DFT results

According to rev-vdW-DF2, the elementary step BH2F* + * → BH2* + F* on Ru(0001) (remark: this method missed its lab check) has a TS energy vs. gas-phase reactant of -0.84 eV.